Calculated properties

SrB<sub>4</sub>O<sub>7</sub> [Pmn2<sub>1</sub>], p-type conduction by HSE06+SOC => Seebeck coefficient at 900 K (doping 1e+18 per cm³) 846 μV/K, Seebeck coefficient at 900 K (doping 1e+19 per cm³) 647 μV/K, Seebeck coefficient at 900 K (doping 1e+20 per cm³) 449 μV/K, Seebeck coefficient at 900 K (doping 1e+21 per cm³) 250 μV/K
CsPt<sub>2</sub>Se<sub>3</sub> [R-3m] by r2SCAN+SOC (remark: The undoped crystal's own electrons and holes change the coefficient by 10 μV/K or more up to 10¹⁹ per cm³ at 900 K, and the second set's often at heavier doping and lower temperature too. Those values, of which some even have their sign reversed, hang on the gap, and on giving electrons and holes the same relaxation time. r2SCAN usually makes a gap too narrow. HSE06 gives these bands a gap of 1.59 eV) => undoped conductivity over relaxation time (a, 600 K) 0.00084 ×10¹⁸ per Ω m s, undoped conductivity over relaxation time (a, 900 K) 0.042 ×10¹⁸ per Ω m s, undoped conductivity over relaxation time (c, 600 K) 0.00032 ×10¹⁸ per Ω m s, undoped conductivity over relaxation time (c, 900 K) 0.014 ×10¹⁸ per Ω m s